Simulation summary

VNiTe₂ in P3̄m1 / r2SCAN / B0 62 GPa
MnTiO₃(011̄2)/Ca₂SnO₄(010) interface / r2SCAN+rVV10 / work of interfacial separation 1.62 J m-2 / shortest distance across the interface 1.86 Å / interfacial dipole 1.37 eV
SrV₂O₆(001) covered by Lu₂Ti₂O₇(110) / r2SCAN+rVV10 with HSE06 band edges / valence band offset of the film with respect to the substrate 1.27 eV / conduction band offset of the film with respect to the substrate 1.33 eV
Fm-3m Rh(111) on R-3m KLaO2(0001), fit 2 / r2SCAN+rVV10 with HSE06 band edges (remark: this method failed a lab check: a barrier's change between two metals on one substrate) / Ec − EF at the interface 4.44 eV / EF − Ev at the interface 0.689 eV
SnLa₂Se in R3̄m / r2SCAN+rVV10 / modulus of rigidity (G) 28 GPa / Young's modulus of elasticity 71 GPa
In2Se3-oct on MoSe2 / HSE06 with r2SCAN's spin-orbit shift / calculated bandgap of the bottom layer 1.79 eV / calculated bandgap of the top layer 1.50 eV
film of InTe(111) on TlErS₂(0001) / r2SCAN+rVV10 with HSE06 band edges (remark: this method failed a lab check: a barrier's change between two metals on one substrate; 4f levels left out) / Ec − EF at the interface 1.57 eV / EF − Ev at the interface 0.245 eV
Fm-3m Ag(111) on P63/mmc Sr(0001) / r2SCAN+rVV10 / work of interfacial separation 1.64 J m-2 / shortest distance across the interface 2.96 Å / CPD 1.71 eV